Calculated properties

Al5As3Se3 in Pmm2 | SevenNet-l3i5 (machine-learned potential) | bulk modulus B0 43 GPa
YHfAg4 in Cmmm | DFT-PBEsol | bulk modulus B0 112 GPa
BaSn2Te3 (barium tin telluride) in P-3m1 | PET-OMAD-S (machine-learned potential) | bulk modulus B0 37 GPa
Zr-Ag-Al-Ga compound Zr4Ag4Al3Ga in Imm2 | SevenNet-l3i5 (machine-learned potential) | bulk modulus B0 106 GPa
Sr2AsPS6 in R3 | rVV10 | bulk modulus B0 26 GPa
Hf-Zn compound HfZn7 in Fm-3m | PET-OMat-S (machine-learned potential) | bulk modulus B0 75 GPa
TaMoN2 (tantalum molybdenum nitride) in Pmm2 | MACE-MPA-0 (machine-learned potential) | bulk modulus B0 418 GPa
KCuC2 in P4/mmm | SevenNet-l3i5 (machine-learned potential) | bulk modulus B0 32 GPa
gamma-titanium aluminide | PET-OMAD-S (machine-learned potential) | bulk modulus B0 107 GPa; vs lab value: TiAl (γ, P4/mmm): bulk modulus 110 GPa (298 K)
Ga5P4Sb in I-4m2 | DFT-PBEsol | bulk modulus B0 76 GPa
InAlSe3 (indium aluminum selenide) in C2/m | SevenNet-l3i5+D3(BJ) (machine-learned potential) | bulk modulus B0 25 GPa
SrHfSb (strontium hafnium antimonide) in I4/mmm | MACE-MPA-0 (machine-learned potential) | bulk modulus B0 50 GPa
Hg7S4Te3 in R3m | DFT-PBEsol | bulk modulus B0 49 GPa
ScGa5N6 (scandium gallium nitride) in P3m1 | DFT-PBEsol | bulk modulus B0 177 GPa
ZnSb2Se in R3m | PBEsol+D3 | bulk modulus B0 48 GPa
Li-Ta-Ru-Pb compound LiTaRuPb in F-43m | PET-OMat-S (machine-learned potential) | bulk modulus B0 147 GPa
InGa4BAs6 in P3m1 | GFN1-xTB (tight binding) | bulk modulus B0 68 GPa
Fe-Pt-Ni compound FePtNi2 in P4/mmm | SevenNet-0 (machine-learned potential) | bulk modulus B0 125 GPa
NaLiMgCl4 (sodium lithium magnesium chloride) in P2/m | SevenNet-l3i5 (machine-learned potential) | bulk modulus B0 22 GPa
BaNiSnGe2 (barium nickel tin germanide) in I4mm | MACE-MPA-0 (machine-learned potential) | bulk modulus B0 64 GPa
Mg-Pt-Pd compound MgPtPd2 in P4/mmm | HSE12s | bulk modulus B0 154 GPa
Ta-Mo-W compound TaMoW2 in P2/m | DFT-PBEsol | bulk modulus B0 285 GPa
LuSc2Sn3O6 (lutetium scandium tin oxide) in C2/m | DFT-PBEsol | bulk modulus B0 123 GPa
LuOs2Al2B (lutetium osmium aluminum boride) in P4/mmm | DFT-PBEsol | bulk modulus B0 175 GPa
BaAsSi in P-6m2 | DFT-PBEsol | bulk modulus B0 47 GPa
Al5N2As3 in R3m | PET-MAD-S 1.6 (machine-learned potential) | bulk modulus B0 93 GPa
Sc-Co-Ni-Zn compound Sc3CoNiZn in I4/mmm | PET-OMat-S (machine-learned potential) | bulk modulus B0 93 GPa
Cu2PbSeTe2 in Cmc21 | DFT-PBEsol | bulk modulus B0 52 GPa
CsBrI2 in R-3m | DFT-PBEsol | bulk modulus B0 9 GPa
Ca4Ir2InGaN2 in I4/mmm | MACE-MPA-0 (machine-learned potential) | bulk modulus B0 62 GPa
WMoSi2 (tungsten molybdenum silicide) in P4mm | DFT-PBEsol | bulk modulus B0 245 GPa
ilmenite cadmium metastannate | PET-OMAD-S (machine-learned potential) | bulk modulus B0 139 GPa; vs lab value: CdSnO3 (phase not stated): bulk modulus 185 GPa